Computed values

formula & case & functional & remark & minimum log10 ratio of the uptake rate on Mo(110) to that on TiO$_{2}$ at 150 °C & minimum log10 ratio of the uptake rate on Mo(110) to that on TiO$_{2}$ at 250 °C & minimum log10 ratio of the uptake rate on Mo(110) to that on TiO$_{2}$ at 350 °C & upper limit of log10(R_Mo(110)/R_TiO$_{2}$) for uptake at 150 °C & upper limit of log10(R_Mo(110)/R_TiO$_{2}$) for uptake at 250 °C & upper limit of log10(R_Mo(110)/R_TiO$_{2}$) for uptake at 350 °C \\
\hline
bare Mo(110) vs. a-TiO$_{2}$ (4.1 OH/nm²) & initial uptake of tricarbonyl(cycloheptatriene)molybdenum with no inhibitor, p$_{precursor}$ = 10 Pa & transition-state theory on r2SCAN+rVV10 (no better than guessing on published processes) & this method missed its lab check on sticking probabilities; first steps on ideal surfaces, not a film's selectivity; one patch of a glass that a learned potential made; the limits are for a further step that takes 1 s or no time; this approach missed its lab check on selectivity; uptake on Mo(110) may be too high & 2.1 & 3.0 & 3.5 & 8.9 & 10.9 & 10.4 \\